Computed values

Q: What does PBEsol ΔSCF on r2SCAN geometries give for the P_Si-H_i associate in zircon (ZrSiO4) (charge -2, atom: O with 1 P at 1.81 Å and 2 Zr at 2.05 Å, 1.8 Å from the defect) (remark: such values missed their lab check)?
A: The O 1s core-level binding energy shift from the defect-free crystal is -1.56 eV.

Q: What does G0W0@ωB97X-D3(BJ)//ωB97X-D3(BJ) give for gaseous CHBrI (name: bromoiodomethyl radical) (remark: not checked against measurements)?
A: The vertical ionization energy from occupied level 7 (counted from the HOMO, degenerate levels as one) is 13.6 eV, the vertical ionization energy from occupied level 8 (counted from the HOMO, degenerate levels as one) is 13.9 eV, the vertical ionization energy from occupied level 9 (counted from the HOMO, degenerate levels as one) is 15.1 eV, the vertical ionization energy from occupied level 10 (counted from the HOMO, degenerate levels as one) is 15.4 eV, the vertical ionization energy from occupied level 11 (counted from the HOMO, degenerate levels as one) is 19.4 eV and the vertical ionization energy from occupied level 12 (counted from the HOMO, degenerate levels as one) is 20.0 eV.

Q: What does r2SCAN+rVV10 on rescaled r2SCAN geometries give for interstitial C in MoP (space group P-6m2) (another low site, C next to 1 P and 3 Mo, host P displaced off the lattice sites, 0.95 Å from the nearest ideal P site) (remark: not checked against measurements)?
A: The energy relative to the most stable r2SCAN site (C with 3 Mo and 6 P neighbors) excluding zero-point energy is 0.10 eV.

Q: What does rev-vdW-DF2 give for the band of the Si-O stretch of O bonded to La and Si (the higher in wavenumber of 2 such; one mode per cell) at the reacting site before the step La-O-H* + HfCl4 → La-O-HfCl3* + HCl (earlier: LaCp3 binds at O-H and loses Cp as CpH, then H2O replaces the grafted group's Cp with OH, releasing CpH (twice)) on α-cristobalite SiO2(101) with 4.9 single silanols per nm² (1.6 nm² cell) (remark: other bonds also changed, which the equation doesn't show)?
A: The mean bond distance of the stretching bonds is 1.590 Å.

Q: What does a mean-field microkinetic model on RPBE//rev-vdW-DF2 (worse than guessing on published processes) give for IrAl thermal ALD on Al/Ir-terminated IrAl(110) using IrCl(CO)3 followed by Al(CH3CH(CH2)CH3)3 (doses: 10 Pa for 2 s then 100 Pa for 10 s, with 5 s purges) (remark: this model missed its lab check; growth from the precursor alone may be false; the model has no sink for the precursor's carbon, so any that stays limits growth; saturation is unsure, as dense layers rebuild the surface; unlimited, CVD-like growth from an endless supply of gas, off the film's composition)?
A: The net Al growth per cycle at 200 °C is 0.00 atoms/nm², the net Ir growth per cycle at 200 °C is 0.24 atoms/nm², the net Al growth per cycle at 300 °C is 0.00 atoms/nm², the net Ir growth per cycle at 300 °C is 1.8 atoms/nm², the net Al growth per cycle at 400 °C is 0.00 atoms/nm² and the net Ir growth per cycle at 400 °C is 14 atoms/nm².

Q: What does CCSD(T)//ωB97X-D3(BJ) give for the gas-phase dissociative ionization e⁻ + AlMe2(NHtBu) → AlMe2 + NHtBu⁺ (rearranged) + 2 e⁻ (remark: not checked against measurements)?
A: The thermochemical threshold Eth(0 K) is 9.48 eV.

Task: estimate the ωB97X-D3(BJ) result for gaseous Ru(acac)2(cod)⁺ (doublet, cation of: bis(acetylacetonato)(1,5-cyclooctadiene)ruthenium).
Answer: length of the shortest bond between central Ru and ligand O 1.973 Å, longest Ru–O distance from the central atom to a ligand 2.031 Å, Ru–C distance (center to ligand) 2.295 Å, smallest ∠(O–Ru–O) 83 °, widest angle at ruthenium between two Ru–O bonds 169 ° and smallest O-Ru-cod angle 95 degrees

Task: estimate the result of a mean-field microkinetic model on optB88-vdW//rev-vdW-DF2 (worse than guessing on published processes) for thermal ALD of CuAl2 on Al/Cu-terminated θ-CuAl2(101) from [CuI]3, then Al(N(CH3)2)3, then H2 (doses: 10 Pa for 2 s then 100 Pa for 10 s then 100 Pa for 10 s, with 5 s purges) (remark: this model missed its lab check; growth may be false or begin too cold, as the functionals may put it too far downhill; growth from the precursor alone may be false; saturation is unsure, as dense layers rebuild the surface; unlimited, CVD-like growth from an endless supply of gas, off the film's composition).
Answer: net Al growth per cycle at 300 °C 230 atoms/nm², net Cu growth per cycle at 300 °C 13000 atoms/nm², net Al growth per cycle at 400 °C 14000 atoms/nm² and net Cu growth per cycle at 400 °C 78000 atoms/nm²

Q: What does r2SCAN on HSE06 geometries give for the Sr_Hf-W_Hf associate in ordered Hf0.5Zr0.5O2 (space group Pc, No. 7) (polar orthorhombic phase, Hf and Zr in alternate (001) planes, charge -2, spin 1, about C1 symmetry, nucleus: Zr with 7 O at 2.04 to 2.25 Å, 3.43 Å from the atom with the most spin)?
A: The N↑ − N↓ in the atom's Voronoi cell is 0.007 electrons.

Q: What does r2SCAN on r2SCAN+rVV10 geometries give for intact adsorbed AlCl3 on OH-terminated AlN(0001) with H2O replacing OH on one in four of the top Al atoms (θ = 1.00 nm⁻²) (remark: the slab has an unscreened polarization field; the surface is metastable, as it has a lower form; a bond of the surface opens)?
A: The vacuum level (VL) shift due to the adsorbate, referenced to the adsorbate-free surface is 1.86 eV.

Task: estimate the RPBE//r2SCAN+rVV10 result for the etch step (*Ge)(*Si)GeF2 + HF(g) + H2O(g) → (*Ge)GeF3 + *SiH + H2O(g) (HF breaking the Ge-Si back bond, with H2O as the proton's relay; once the site has reacted with 1 HF) on H-terminated Si0.5Ge0.5(100)-(2×1) with one H per dimer atom (at the Ge initially bonded to F at 1.75 and 1.77 Å, Si at 2.39 Å and Ge at 2.43 Å, breaking its 2.39 Å bond, 1.22 nm² cell) (remark: not checked against measurements; one random arrangement of the alloy).
Answer: co-adsorption energy of the two reactant molecules (negative if bound) -0.30 eV, ΔE (separated reactants → separated products) 0.08 eV, E(adsorbed products) − E(separated reactants) 0.23 eV and desorption energy of the gas-phase product -0.15 eV

Task: estimate the HSE06 result for a Si vacancy near the interface of Si3N4 on Si(001) (9.3 Å into the Si from interface 1, at a site bonded to 4 Si, Fermi level at the VBM of Si, against Si) (remark: one site in one model; a nearby site is lower; a lower state of another sort isn't counted; not checked against measurements).
Answer: ΔEf, charge state 0 4.14 eV

Q: What does HISS give for the F dopant at the O site of amorphous In-Zn-O with cation ratio In:Zn = 1:5 (remark: a learned potential made the glass; not checked against measurements; the sites that gave a value needn't be typical; some of the neutral vacancies are shallow in r2SCAN, and may ionise in a larger cell)?
A: The standard deviation over sites of the Fermi level, counted upwards from the conduction band minimum, at which the ion takes two electrons and parts into a neutral O vacancy and a distant ion (charge +1) is 0.38 eV.

Task: estimate the HSE06 on r2SCAN geometries result for an O atom (bonded to 2 Ga and 1 Zn; 2.78 Å from the defect) at an O vacancy (charge 0; the missing O was bonded to 3 Ga; nearest metals Ga at 1.6 Å, Ga at 1.7 Å, Ga at 2.1 Å, Zn at 2.8 Å and Ga at 3.0 Å) in amorphous gallium-zinc oxide (5:1 Ga:Zn) (remark: such values missed their lab check; a learned potential made the glass).
Answer: ¹⁷O NMR quadrupolar coupling parameter C_Q -6.58 MHz

Task: estimate the HSE06 result for the C_P-C_P associate in ZB InP (charge +1, spin 1/2, about Cs symmetry, nucleus: C with 1 C at 1.26 Å and 1 In at 2.35 Å, part of the defect, 4.14 Å from the atom with the most spin) (remark: this charge is never the stable one).
Answer: isotropic ¹³C hyperfine coupling constant -4.53 MHz, b(¹³C) (where A∥ = a + 2b) 0.12 MHz, N↑ − N↓ in the atom's Voronoi cell -0.001 electrons, s-orbital spin population in the atom's PAW sphere -0.001 electrons and Np↑ − Np↓ in the atom's PAW sphere -0.001 electrons

Q: What does DD-PBE0 on HSE06 geometries give for the F_O-v_O associate in hafnon (HfSiO4) (charge -2, spin 1/2, about Cs symmetry, nucleus: Hf with 6 O at 2.09 to 2.33 Å and 1 F at 2.23 Å, 3.4 Å from the atom with the most spin) (remark: hardly checked against measurements for such a metal; the orbital term is left out, and may be large; the isotropic part lacks core polarization)?
A: The Hf-177 isotropic HFCC is -15.4 MHz and the axial part (A∥ − A_iso)/2 of the ¹⁷⁷Hf hyperfine tensor is -0.56 MHz.

Task: estimate the CCSD(T)//ωB97X-D3(BJ) result for gaseous GeH3(OtBu) (name: (tert-butoxy)germane) (remark: not checked against measurements; the ion is at best metastable).
Answer: adiabatic EA -0.73 eV and vertical electron detachment energy of the anion 1.12 eV

Task: estimate the r2SCAN-D4/SMD//B3LYP-D4 result for the Zr-O bond-breaking reaction in wet etching of Zr silicate by aqueous HCl (cluster model Zr(OSiH3)2(OH)-OSiH3) (microsolvated by 3 additional H2O, c(preassociated etchant) = 1 mol/L, entering ligand first adds to the metal center) (remark: this method missed its lab check; B3LYP-D4 and ωB97M-V disagree, so the saddle may be misplaced; the metal has fewer neighbors than in many solids, so may react far more easily than its film; the metal may hold too few waters; ωB97M-V's barriers on metals are below measured ones; forms with a further bridge, which can be much lower, were left out).
Answer: activation free energy at 25 °C (largest rise from the reactants or any earlier minimum) 62.3 kJ mol⁻¹ and decadic logarithm of the Eyring–Polanyi rate per bond in s⁻¹ at 25 °C with the pre-formed etchant complex at 1 mol dm⁻³ 1.9

Q: What does r²SCAN give for a Ga atom (with a share of the trapped electrons; neighbours O at 1.81, 1.92 and 1.95 Å; nearest metal Ga at 2.45 Å; 4.79 Å from the defect) at interstitial H (charge -1; as a hydroxyl; nearest metals Ga at 2.4 Å, Ga at 2.5 Å, Ga at 2.7 Å, Ga at 2.9 Å and Ga at 3.2 Å) in amorphous Ga2O3 (a-Ga2O3) (remark: a learned potential made the glass; metals trap two of the electrons; includes a lasting rearrangement of the glass)?
A: The additional s electron count in the atom's sphere compared with its defect-free value is 0.07.

Task: estimate the HISS result for the N-decorated V_O near the interface between Al2O3 and Al0.25Ga0.75N(0001) (0.8 Å into amorphous Al2O3 from interface 1 (Ga face, (0001), of Al0.25Ga0.75N)) (remark: one site in one model; the glass itself may hold the carrier; the same calculation in HSE06 missed its lab check).
Answer: Et − Ev (+3/+2), Al0.25Ga0.75N 0.62 eV

Q: What does r2SCAN+rVV10 give for the etch step (*Ge)GeH2F + HF(g) → *GeH + GeH2F2(g) (HF breaking the last Ge-Ge back bond) on Ge(111), with one H on each top Ge atom (1.25 nm² cell) (remark: not checked against measurements)?
A: The adsorption energy E_ads before reaction (negative = exothermic) is -0.44 eV, the ΔE (separated reactants → separated products) is -0.04 eV, the E(adsorbed products) − E(separated reactants) is -0.18 eV and the desorption energy of the gas-phase product is 0.14 eV.

Task: estimate the r²SCAN result for an O atom (of a hydroxyl; neighbours In at 2.06 Å (which has 6 O), In at 2.42 Å (5 O); H at 0.983 Å; 0.98 Å from the defect) at interstitial H (charge +1; as a hydroxyl; nearest metals Ga at 2.4 Å, In at 2.6 Å, Zn at 2.9 Å, In at 3.1 Å and In at 3.2 Å) in amorphous In-Ga-Zn oxide (In:Ga:Zn = 5:1:6) (remark: not checked against measurements; a learned potential made the glass; without the cell's charged background, about 0.2 eV higher per unit of positive charge; with the core hole its sign may differ).
Answer: initial-state O 1s binding energy relative to the average for oxygen in the defect-free film 0.22 eV and initial-state O 1s core-level shift (CLS) from the same atom's binding energy in the pristine structure 0.15 eV

Task: estimate the HSE06-D3(BJ)//r2SCAN+rVV10 result for the reaction SiH3* → SiH2* + H* (decomposition of an adsorbed fragment; the group's H moves to a surface Si atom that is two bonds from its site) at the two atoms of one dimer (Si-SiH3 and Si-H) on otherwise clean Si(001)-2×1, strained by +3.0% in its plane (2.51 nm² cell) (remark: not checked against measurements; a bare dimer is flat rather than buckled in some state; on this stretched face a flat dimer may be lower).
Answer: ΔE_rxn, product at the best site found -0.70 eV

Task: estimate the r2SCAN+rVV10//rev-vdW-DF2 result for the reaction HN(CH3)2* → N(CH3)2* + H* on Al-terminated γ-TiAl(110) precovered with 8.8 C per nm² (supercell area of 1.37 nm²) (remark: the same calculation in rev-vdW-DF2 missed its lab check on clean surfaces' barriers; the layer has a lower arrangement that the search missed; the surface itself rearranges; counts from the reactant's rearranged layer; may include a further rebuilding of the surface; the layer is metastable; any barrier to entering the layer is left out; the slab's lower magnetic state isn't used).
Answer: energy of the activated complex relative to the reactant in the gas phase -1.43 eV